Computed values

- wurtzite GaN [No. 186], iridium on the gallium site, charge -1, spin 3/2, about C3v symmetry, nucleus: Ga with 4 N at 1.90 to 1.96 Å, 3.19 Å from the atom with the most spin, mean of 6 alike: PBEsol on HSE06 geometries ⁶⁹Ga quadrupole coupling constant -12.1 MHz, spin density integrated over the atom's Voronoi cell 0.022 electrons